Within PBEsol ΔSCF on r²SCAN+rVV10 geometries, a surface Hf atom (bonded to 5 O, and to P of the adsorbate; 0.9 Å below the adsorbate-free surface's top heavy atom) beside intact adsorbed PH3 on clean m-HfO2(001) (0.95 nm⁻² coverage) (remark: its lab check passed, but had no case like this; the surface is metastable, as it has a lower form; its calibration, in a metal, may not carry over; less sure for a transition metal in a compound) is found to have a binding energy Eb of the hafnium 4f7/2 level with respect to the vacuum level of the surface without adsorbates (calibrated to one measured line) of 21.73 eV.